Calculated properties

compound, space group, method, result
tetragonal LaPtCuGe2, "I-4m2, #119", r²SCAN, EFG asymmetry parameter η at the Ge site 0.14
orthorhombic Nb14WIr, "Cmmm, #65", r²SCAN, EFG asymmetry parameter η at the W site 0.26; electric field gradient (EFG) V_zz at iridium nuclei -4.53 ×10²¹ V/m²; EFG asymmetry parameter η at the Ir site 0.27; absolute value of the nuclear quadrupole coupling constant of iridium 89.3 MHz; highest zero-field quadrupole resonance frequency of the Ir nuclei 45.2 MHz
triclinic Co2Ru2Ir5, "P-1, #2", r²SCAN, EFG asymmetry parameter η at the Ru site 0.05
monoclinic Y2ZnGe2, "C2/m, #12", r²SCAN, EFG asymmetry parameter η at the Zn site 0.66
orthorhombic TiAgAu4, "Pmmm, #47", r²SCAN, EFG asymmetry parameter η at the Ti site 0.03; EFG asymmetry parameter η at the Ag site 0.58
tetragonal MgHf2FeIr2Al2, "P-4m2, #115", r²SCAN, EFG asymmetry parameter η at the Al site 0.01
Fe3Co4Ir, P4/mmm, r²SCAN, EFG asymmetry parameter η at the Co site 0.13; electric field gradient (EFG) V_zz at iridium nuclei 1.99 ×10²¹ V/m²; EFG asymmetry parameter η at the Ir site 0.00
orthorhombic LaYPtCu, "Amm2, #38", r²SCAN, EFG asymmetry parameter η at the La site 0.29
monoclinic Co2Ni2Pt, "C2/m, #12", r²SCAN, EFG asymmetry parameter η at the Ni site 0.34
tetragonal BaSr2CaRh, "P4/mmm, #123", r²SCAN, EFG asymmetry parameter η at the Sr site 0.10
orthorhombic KTlHgSe2, "Pccm, #49", r²SCAN+rVV10, EFG asymmetry parameter η at the Tl site 0.05
tetragonal Ti2FeCoIr2In2, "P-4m2, #115", r²SCAN, EFG asymmetry parameter η at the Co site 0.34
trigonal Ba6AgP, "P-31c, #163", r²SCAN, EFG asymmetry parameter η at the Ba site 0.22; electric field gradient (EFG) V_zz at silver nuclei 0.02 ×10²¹ V/m²; electric field gradient (EFG) V_zz at phosphorus nuclei -0.45 ×10²¹ V/m²
orthorhombic Y2FeRh2Ir2B4, "Fmmm, #69", r²SCAN, EFG asymmetry parameter η at the Fe site 0.30
orthorhombic RhPdPtSn, "Pmmm, #47", r²SCAN, EFG asymmetry parameter η at the Rh site 0.07
hexagonal Y3PtGa3Ge2, "P-62m, #189", r²SCAN, EFG asymmetry parameter η at the Y site 0.21; electric field gradient (EFG) V_zz at platinum nuclei -1.14 ×10²¹ V/m²; EFG asymmetry parameter η at the Pt site 0.00
monoclinic Ni2Pd3Pt2, "C2/m, #12", r²SCAN, EFG asymmetry parameter η at the Ni site 0.03; electric field gradient (EFG) V_zz at platinum nuclei 3.00 ×10²¹ V/m²; EFG asymmetry parameter η at the Pt site 0.02
orthorhombic WFe5Ir6, "Immm, #71", r²SCAN, EFG asymmetry parameter η at the W site 0.47
Lu2Os2Si2C, C2/m, r²SCAN, EFG asymmetry parameter η at the Lu site 0.08; electric field gradient (EFG) V_zz at osmium nuclei -16.4 ×10²¹ V/m²; EFG asymmetry parameter η at the Os site 0.53
Sc3Mg3PdAu2, P-62m, r²SCAN, EFG asymmetry parameter η at the Mg site 0.14
triclinic PdAuAl, "P-1, #2", r²SCAN, EFG asymmetry parameter η at the Pd site 0.12; electric field gradient (EFG) V_zz at gold nuclei -11.9 ×10²¹ V/m²; EFG asymmetry parameter η at the Au site 0.72
Ti3PdPt2ZnIn2, Amm2, r²SCAN, EFG asymmetry parameter η at the Pd site 0.49; electric field gradient (EFG) V_zz at platinum nuclei 20.2 ×10²¹ V/m²; EFG asymmetry parameter η at the Pt site 0.39
monoclinic In2HfS3, "P21/m, #11", r²SCAN+rVV10, EFG asymmetry parameter η at the Hf site 0.68
tetragonal Mg2Ir5AlSi2, "P4/mbm, #127", r²SCAN, EFG asymmetry parameter η at the Si site 0.57
YIrB4, Cmmm, r²SCAN, EFG asymmetry parameter η at the Y site 0.18; electric field gradient (EFG) V_zz at iridium nuclei 3.30 ×10²¹ V/m²; EFG asymmetry parameter η at the Ir site 0.35; absolute value of the nuclear quadrupole coupling constant of iridium 65.2 MHz; highest zero-field quadrupole resonance frequency of the Ir nuclei 33.2 MHz
orthorhombic La4AsN2, "Cmcm, #63", r²SCAN, EFG asymmetry parameter η at the N site 0.09
orthorhombic Ca2Au6GeSi, "Pmmn, #59", r²SCAN, EFG asymmetry parameter η at the Si site 0.47
Y3PtGa3Si2, P-62m, r²SCAN, EFG asymmetry parameter η at the Y site 0.16; electric field gradient (EFG) V_zz at platinum nuclei 1.87 ×10²¹ V/m²; EFG asymmetry parameter η at the Pt site 0.00
monoclinic LiMn3S6, "C2/m, #12", r²SCAN, EFG asymmetry parameter η at the Li site 0.05
TaFeCoPt, Pmmm, r²SCAN, EFG asymmetry parameter η at the Co site 0.56; electric field gradient (EFG) V_zz at platinum nuclei -1.82 ×10²¹ V/m²; EFG asymmetry parameter η at the Pt site 0.05
Y3AuAl3Sn2, P-62m, r²SCAN, EFG asymmetry parameter η at the Y site 0.82; electric field gradient (EFG) V_zz at gold nuclei -7.62 ×10²¹ V/m²; EFG asymmetry parameter η at the Au site 0.00; absolute value of the nuclear quadrupole coupling constant of gold 101 MHz; highest zero-field quadrupole resonance frequency of the Au nuclei 50.4 MHz
YRhPtAu, Pmmm, r²SCAN, EFG asymmetry parameter η at the Y site 0.13; electric field gradient (EFG) V_zz at platinum nuclei -13.9 ×10²¹ V/m²; EFG asymmetry parameter η at the Pt site 0.16